{"formula": "monoclinic Ga5InAl2As7Sb", "sg": "Pm, monoclinic", "case": "-0.5% uniaxial strain along [001]", "xc": "MACE-MPA-0 (machine-learned potential)", "strain energy per atom [meV atom⁻¹]": 0.183, "uniaxial stress (+ tensile, − compressive) [GPa]": -0.469}
{"formula": "rhombohedral Fe2Se3 (iron(III) selenide)", "sg": "R-3, rhombohedral", "xc": "MACE-MPA-0 (machine-learned potential)", "elastic stiffness coefficient c44 [GPa]": 36.26, "Poisson's ratio ν_H in the Hill approximation": 0.174, "longitudinal wave velocity of the polycrystalline aggregate [km s⁻¹]": 3.352, "v_t (polycrystal) [km s⁻¹]": 2.105, "Debye temperature from elastic constants [K]": 266.6}
{"formula": "orthorhombic BiCa2CsO5", "sg": "Immm, orthorhombic", "xc": "mBJ", "m_e* [m0]": 0.81}
{"formula": "monoclinic Ti2HfN3", "sg": "C2/m, monoclinic", "case": "-0.5% biaxial strain in the (010) plane", "xc": "r2SCAN meta-GGA", "cell volume per atom [Å³/atom]": 10}
{"formula": "rhombohedral AlGaIn2P4", "sg": "R3m, rhombohedral", "xc": "r2SCAN meta-GGA", "m_e* [m0]": 0.14}
{"formula": "orthorhombic Cd2Sn2S3Se", "sg": "Pmm2, orthorhombic", "xc": "GGA-PBEsol", "cell volume per atom [Å³/atom]": 30}
{"formula": "trigonal La2STeH2", "sg": "P-3m1, trigonal", "xc": "PET-MAD-S 1.6+D3(BJ) (machine-learned potential)", "elastic stiffness coefficient c44 [GPa]": 45.61, "Poisson's ratio ν_H in the Hill approximation": 0.246, "longitudinal wave velocity of the polycrystalline aggregate [km s⁻¹]": 4.664, "v_t (polycrystal) [km s⁻¹]": 2.708, "Debye temperature from elastic constants [K]": 328.3}
{"formula": "hexagonal Zn2MnK3F9", "sg": "P6_3/mmc, hexagonal", "xc": "PBE+U", "theoretical gap between occupied and unoccupied bands at the sampled k-points (may overestimate the band gap, reported as 0 below 0.1 eV) [eV]": 3.18}